Simulation summary

Q: What does r²SCAN+rVV10 give for HfI4 adsorbed on a full inhibitor layer of acetic acid (bound by AcOH + NH2* → C2H3O2* + NH3; 4.3 per nm²), less one molecule per cell, on NH₂/NH-terminated amorphous Si₃N₄ (4.3 NH₂/nm², 4.3 NH/nm²) (surface cell area 1.16 nm²) (remark: one patch of a glass that a learned potential made; the slab has a lower form)?
A: The minimum Hf(molecule)–N(surface) distance is 2.35 Å, the shortest Hf–O distance between the molecule and an inhibitor (Hf in the molecule, O in the inhibitor) is 2.10 Å, the vertical distance of the precursor's Hf above the undisturbed layer's highest heavy atom is -0.5 Å and the net QTAIM (Bader) charge of the adsorbed species is 0.01 e.